Computed values

Task: estimate the DFT-r2SCAN result for KFe2S2 (I4/mmm).
Answer: maximum local magnetic moment 2.97 Bohr magnetons, magnetisation μ0M 0.00 T and energy gain of the FM state over the most stable alternative spin configuration -79 meV per magnetic atom

Q: What does r2SCAN+U give for Sr3Mn2O6 (R-3m)?
A: The maximum local magnetic moment is 4.23 Bohr magnetons, the magnetisation μ0M is 0.00 T and the energy gain of the FM state over the most stable alternative spin configuration is -62 meV per magnetic atom.

Q: What does r2SCAN+U give for Rb2NiPdF6 (R-3m)?
A: The maximum local magnetic moment is 1.72 Bohr magnetons, the magnetisation μ0M is 0.00 T and the energy gain of the FM state over the most stable alternative spin configuration is -294 meV per magnetic atom.

Q: What does r2SCAN+U give for Rb2NaNiF6 (I4/mmm) (remark: the magnetic order is undecided)?
A: The maximum local magnetic moment is 0.91 Bohr magnetons, the magnetisation μ0M is 0.08 T and the energy gain of the FM state over the most stable alternative spin configuration is 1 meV per magnetic atom.